DFT results

When AlN$_{6}$Sc$_{5}$ (R3) (using the Ga$_{5}$AlN$_{6}$ cell parameters) is calculated with GGA-PBEsol, the electron band mass is 1.62 m_e.

When Cl$_{6}$Cs$_{4}$Zn (Im$\bar{3}$m) is calculated with TPSS, the electron band mass is 0.52 m_e.